TlCu4Se3 (space group P4/mmm, no. 123); r2SCAN; density 7.45 g/cm³; energy above competing phases 18 meV/atom; cohesive energy 3.40 eV/atom; states at Fermi level 0.35 per eV per atom
BiSb3Te6 (space group R3m, no. 160); r2SCAN+rVV10; density 6.66 g/cm³; energy above competing phases -1 meV/atom; cohesive energy 2.76 eV/atom